DFT results

compound  symmetry  method  ΔH_f [eV atom⁻¹]
Pd7SnPb7  Pm  r2SCAN  -0.28